We ran r2SCAN+rVV10//rev-vdW-DF2 on I loss from SiH2I2* to form SiH2I* and I* on the Si-terminated (111) facet of C54-type TiSi2 already bearing 17.6 Ti adatoms per nm² (1.36 nm² surface supercell) (remark: the same calculation in rev-vdW-DF2 missed its lab check on clean surfaces' barriers; no saddle, as the path falls straight to the products; a reactant or product has no intact minimum; further bonds break past the saddle) and found that its energy of the proposed path's top relative to the gas-phase reactant is -1.02 eV.
When Ni at the Si position (Ni_{Si}) in Mo3Si (Pm-3n) is calculated with RPBE on r2SCAN geometries (remark: not checked against measurements), the solution energy (against bulk Ni and bulk Si) is 1.07 eV.
When a complex of Zr at the Hf position and Zr at the Hf position (Zr_{Hf}–Zr_{Hf}) in o-HfO2 (Pca21) (charge -1, spin 1/2, about C1 symmetry, nucleus: O with 1 Hf at 2.03 Å and 2 Zr at 2.08 to 2.12 Å, 2.12 Å from the atom with the most spin) is calculated with DFT-HSE06 (remark: the electron may be partly the host's own), the isotropic ¹⁷O hyperfine coupling a is 4.65 MHz, the axial ¹⁷O hyperfine coupling b (A∥ = a + 2b) is -1.63 MHz, the quadrupole coupling eQVzz/h of ¹⁷O is 1.40 MHz, the field-gradient asymmetry η is 0.20, the net spin on the atom (in its Voronoi cell) is 0.034 electrons and the net s spin on the atom (in its PAW sphere) is -0.001 electrons.
We ran LAK on r2SCAN geometries on Cl-doped wurtzite CdSe (P6₃mc) with Cl on 2.78% of the Se sites (4.9×10²⁰ cm⁻³) (ordered doping with neutral centers, lattice parameters constrained to undoped r2SCAN+rVV10 values, excluding spin-orbit coupling) (remark: not checked against measurements) and found that its dopant scattering potential for electrons (rms matrix element times cell volume, between states 0.45 Å⁻¹ apart and 0.98 eV from the band edge) is 83 eV Å³.
When Cu migration by the interstitial mechanism in Si2N2O (Cmc21) (path: the lowest for long-range travel along one line, charge 0) is calculated with DFT-PBEsol (remark: the supercell may bias an open shell's anisotropy; not checked against measurements), the lowest principal value of the saddle's elastic dipole less the ground state's orientation average (positive if it expands the crystal) is -2.5 eV, the middle principal value of the saddle's elastic dipole less the ground state's orientation average (positive if it expands the crystal) is 1.5 eV and the highest principal value of the saddle's elastic dipole less the ground state's orientation average (positive if it expands the crystal) is 1.6 eV.
When a W atom (bonded to 6 Cl, and to 2 Ni and 2 Al of the surface) of intact adsorbed WCl6 on clean NiAl(110) slab (adsorbed at an areal density of 1.08/nm²) is calculated with PBEsol ΔSCF on r2SCAN+rVV10 geometries (remark: its lab check passed, but had no case like this; partly dissociated, with a bond stretched by over 18%; may be in another magnetic state; its calibration, in a metal, may not carry over; at best metastable, as a reacted form is lower; less sure for a transition metal in a compound), the core-level W 4f7/2 binding energy (from the Fermi level, calibrated to one measured line) is 32.60 eV.
We ran CCSD(T)//ωB97X-D3(BJ) on the gas-phase dissociative ionization e⁻ + RhCp(NH3) → Rh(NH3)⁺ + Cp + 2 e⁻ (remark: not checked against measurements; a large triples correction) and found that its thermochemical threshold energy at 0 K is 9.69 eV.
We ran rev-vdW-DF2//r2SCAN+rVV10 on the etch step (*N)SiF3 + CHF3(g) → *N(CHF2) + SiF4(g) (CHF3 breaking the last Si-N back bond; once the site has reacted with 2 HF) on amorphous Si3N4 with 4.3 F and 4.3 NH per nm² (at the Si that starts bonded to F at 1.57, F at 1.58, F at 1.58 and N at 1.67 Å, whose 1.67 Å bond breaks, 1.16 nm² cell) (remark: not checked against measurements; its edge-sharing tetrahedra may be unusually reactive; one patch of a glass that a learned potential made; one site of one small amorphous model; the surface is metastable, as it has a lower form) and found that its reaction energy (from the separated reactants to the separated products) is -0.62 eV, its reaction energy (from the separated reactants to the adsorbed products, before desorption) is -0.90 eV and its desorption energy of the gaseous product is 0.28 eV.
When Ru (Fm-3m) (stretched along [110], otherwise unconstrained) is calculated with DFT-r2SCAN (remark: past the first instability in r2SCAN), the true tensile stress (at 5% tensile strain) is 21.0 GPa, the true tensile stress (at 7.5% tensile strain) is 28.8 GPa, the true tensile stress (at 10% tensile strain) is 34.5 GPa, the true tensile stress (at 12.5% tensile strain) is 38.4 GPa, the true tensile stress (at 15% tensile strain) is 39.9 GPa and the true tensile stress (at 17.5% tensile strain) is 38.5 GPa.
When Ni migration by the interstitial mechanism in MgO (Fm-3m) (path: the lowest for long-range travel, charge +2) is calculated with DFT-PBEsol (remark: a rival form or path lies close; the supercell may bias an open shell's anisotropy; not checked against measurements), the slope of the migration barrier with tensile biaxial strain in the (001) plane (minimum over orientations) is -268 meV/%, the slope of the migration barrier with tensile biaxial strain in the (001) plane (maximum over orientations) is 126 meV/%, the slope of the migration barrier with tensile strain under uniaxial stress along [110] (minimum over orientations) is -139 meV/% and the slope of the migration barrier with tensile strain under uniaxial stress along [110] (maximum over orientations) is 59 meV/%.
When an O atom (neighbours Ga at 1.83 Å (which has 2 O), Zn at 1.87 Å (3 O), Zn at 1.98 Å (4 O); 2.76 Å from the defect) at an O vacancy holding one H (charge 0; as H on metal; the missing O was bonded to 2 Ga and 1 Zn; nearest metals Ga at 2.1 Å, Ga at 2.5 Å, Zn at 2.7 Å, Ga at 3.4 Å and In at 3.4 Å) in a-InGaZnO4 (low density, 5.24 g/cc) is calculated with LAK on r2SCAN geometries (remark: a learned potential made the glass; this form is never the stable one in HSE06), the net s spin on the atom (in its PAW sphere) is 0.008 electrons and the net p spin on the atom (in its PAW sphere) is 0.094 electrons.
When the reaction Ni(EtCp)2(g) + 14 O2(g) → Ni(s) + 14 CO2(g) + 9 H2(g) is calculated with ωB97M-V with measured sublimation enthalpies (remark: this method missed its lab check), the reaction enthalpy at 298 K is -57.77 eV.